Calculated properties

Calculations on Si defect model 580952 (atoms added: 2 B and 1 Pt, atoms removed: 1 Si, net charge: −2) with PBEsol yield an energy from the start of 0.16 eV.